Calculations on the reaction Ru(tmm)(CO)3 → Ru(tmm)(CO)2* + CO (Ru(tmm)(CO)3 = tricarbonyl(trimethylenemethane)ruthenium) at a full inhibitor layer of methanesulfonic acid (bound by MeSO3H + NH2* → CH3SO3* + NH3; 3.4 per nm²), less one molecule per cell, on amorphous Si₃N₄ film surface with NH₂ and NH site densities of 4.3 and 4.3 nm⁻², respectively (1.16 nm² cell) with optB88-vdW//r2SCAN+rVV10 (remark: not checked against measurements; its edge-sharing tetrahedra may be unusually reactive; one patch of a glass that a learned potential made; the slab has a lower form) yield a ΔE_rxn (separated reactants → adsorbed products) of 0.35 eV and an E(separated products) − E(separated reactants) of 0.58 eV.
With optB88-vdW//r2SCAN+rVV10, we obtain for the reaction HfCl4 → HfCl3* + Cl* on dried a-SiO₂ with strained, exposed Si sites and 1.4 free OH/nm² (1.45 nm² cell) (remark: not checked against measurements; one patch of a glass that a learned potential made; other bonds change too; the slab has a lower form) a ΔE_rxn (separated reactants → adsorbed products) of -2.28 eV.
With r2SCAN+rVV10, we obtain for the reaction Ru(EtCp)2 → C14H17Ru* + H* (by C-H scission; Ru(EtCp)2 = bis(ethylcyclopentadienyl)ruthenium) at a full inhibitor layer of 3-hexyne (bound by hexyne → C6H9* + ½ H2; 3.4 per nm²) on bare W(110) (1.48 nm² cell) (remark: not checked against measurements) a ΔE_rxn (separated reactants → adsorbed products) of 0.64 eV.
With r2SCAN+rVV10//rev-vdW-DF2, we obtain for the dissociation of adsorbed RuCl₂(CO) into adsorbed RuCl₂ and adsorbed CO on the Ru/Si-terminated (110) surface of CsCl-type RuSi (remark: this method puts whole depositions too far uphill) an energy of reaction with all species adsorbed separately of -0.16 eV.
Calculations on the reaction IrCl(CO)3* + AlI3* → Ir(CO)3* + AlClI3* on Al/Ir-terminated IrAl(110) with r2SCAN+rVV10//rev-vdW-DF2 (remark: this method puts whole depositions too far uphill; a bond is so stretched that an adsorbate may be little more than its pieces) yield an energy of reaction with all species adsorbed separately of -0.91 eV.
With r2SCAN+rVV10//rev-vdW-DF2, we obtain for the step from Si₃H₈* + Br* to SiH₃SiH₂SiH₂* + HBr* on the C49-TiSi₂(021) slab terminated by silicon (axes chosen so that b > c > a) (remark: not checked against measurements; an adsorbate has partly split) an energy of reaction with all species adsorbed separately of 1.13 eV.
Calculations on IrCl* + H* → Ir* + HCl* on Ir(111) with optB88-vdW//rev-vdW-DF2 (remark: this method puts whole depositions too far uphill) yield an energy of reaction with all species adsorbed separately of 2.02 eV.
Calculations on the reaction OH* + PhPO3H2 → C6H6O3P* + H2O (with further changes of bonds; PhPO3H2 = phenylphosphonic acid) on amorphous HfO2 with 6.7 OH per nm² (1.19 nm² cell) with ωB97M-V//r2SCAN+rVV10 (remark: not checked against measurements; one patch of a glass that a learned potential made; other bonds change too) yield an E(separated products) − E(separated reactants) of -2.34 eV.
Calculations on the reaction [C6H5S]* + MoO2Cl2 → Cl* + [C6H5S]MoO2Cl at a full inhibitor layer of benzenethiol (bound by PhSH + OH* → C6H5S* + H2O; 2.7 per nm²), less one molecule per cell, on amorphous Al2O3 with 7.2 OH per nm² (1.11 nm² cell) with ωB97M-V//r2SCAN+rVV10 (remark: not checked against measurements; one patch of a glass that a learned potential made; the slab has a lower form) yield a ΔE_rxn (separated reactants → adsorbed products) of -1.02 eV and an E(separated products) − E(separated reactants) of -0.13 eV.
Calculations on the dissociation of adsorbed MoO₂(NH₂)Cl₂ into adsorbed MoO₂(NH₂)Cl and Cl on Mo/N-terminated β-Mo₂N(001) with rev-vdW-DF2 (remark: this method puts whole depositions too far uphill) yield an energy of reaction with all species adsorbed separately of -1.18 eV.
Calculations on *CH₃I → *CH₃ + *I on the Co/Si-terminated CoSi(100) facet with r2SCAN+rVV10//rev-vdW-DF2 (remark: not checked against measurements; the slab's lower magnetic state isn't used) yield an energy of reaction with all species adsorbed separately of -1.21 eV.
Calculations on scission of surface-bound CH₃NH₂ into surface-bound CH₃ and NH₂ on Ru(10-11) with RPBE//rev-vdW-DF2 (remark: not checked against measurements) yield an energy of reaction with all species adsorbed separately of -0.48 eV.
With r2SCAN+rVV10//rev-vdW-DF2, we obtain for Ti(CH₃)(NH₂)Cl₃* → Ti(NH₂)Cl₃* + CH₃* on N/Ti-terminated TiN(100) (remark: this method puts whole depositions too far uphill) an energy of reaction with all species adsorbed separately of -0.49 eV.
With rev-vdW-DF2//r2SCAN+rVV10, we obtain for the reaction [C6H6N]* + Ru(tmm)(CO)3 → [C6H6N]Ru(tmm)(CO)2* + CO (Ru(tmm)(CO)3 = tricarbonyl(trimethylenemethane)ruthenium) at a full inhibitor layer of aniline (bound by aniline + OH* → C6H6N* + H2O; 2.7 per nm²), less one molecule per cell, on a-TiO₂ with an OH site density of 4.1 sites/nm² (1.46 nm² cell) (remark: not checked against measurements; one patch of a glass that a learned potential made) a ΔE_rxn (separated reactants → adsorbed products) of 0.46 eV and an E(separated products) − E(separated reactants) of 0.58 eV.
Calculations on the reaction CHCHC(C)O* → CCHC(C)O* + H* on Mo(321) with RPBE//rev-vdW-DF2 (remark: not checked against measurements) yield an energy of reaction with all species adsorbed separately of -0.37 eV.
With rev-vdW-DF2, we obtain for the reaction AlBr* → Al* + Br* on Al-terminated γ-TiAl(110) (remark: this method puts whole depositions too far uphill) an energy of reaction with all species adsorbed separately of 0.79 eV.